DFT results

## [Ru(C₂H₆O₇P₂)(H₂O)₄]⁺(aq), octahedral, doublet, ligand bound by 2 phosphoryl O, protonated at alcohol O and phosphoryl O ×2; ligand, in any protonation state: 1-hydroxyethane-1,1-diphosphonate
B3LYP-D4/C-PCM with no outer waters results
shortest bond length from Ru to the ligand's phosphoryl O: 2.011 Å
longest bond length from Ru to the ligand's phosphoryl O: 2.016 Å
shortest Ru–OH2 bond length: 2.061 Å
length of the longest ruthenium–water bond: 2.099 Å